1. monoclinic Ga10Ba3GeO20 (space group C2/m), (010) surface plane, terminated by 2 O over 2 Ga, from the bulk band edges: r2SCAN meta-GGA E_vac − E_CBM 3.90 eV
2. monoclinic Zn7MgO8 (space group Cm), (021) surface plane, terminated by Zn4O4 over MgZn3O4, from the bulk band edges: r2SCAN meta-GGA E_vac − E_CBM 4.72 eV
3. monoclinic Sr2CuP2O8 (space group C2/m), (001) surface plane, terminated by O over O and Sr, from the bulk band edges: r2SCAN meta-GGA E_vac − E_CBM 4.34 eV
4. triclinic Bi2AgF12 (space group P-1), (100) surface plane, terminated by F over 2 F, from the bulk band edges: r2SCAN+rVV10 E_vac − E_CBM 8.67 eV
5. monoclinic MoLaO4 (space group C2/c), (010) surface plane, terminated by 2 O over La, from the bulk band edges: HSE06 hybrid DFT E_vac − E_CBM 3.76 eV
6. rhombohedral CuAg3O2 (space group R-3m), (02-21) surface plane, terminated by O over Ag3Cu, from the bulk band edges: r2SCAN meta-GGA E_vac − E_CBM 4.89 eV
7. Sc2V2O7 (space group P-1), (001) surface, ending in ScO over O, from the bulk band edges: HSE06 hybrid DFT E_vac − E_CBM 3.65 eV
8. Ag2Al2Se3S (space group C2), (110) surface, ending in S over Al, from the bulk band edges: HSE06 hybrid DFT E_vac − E_CBM 4.08 eV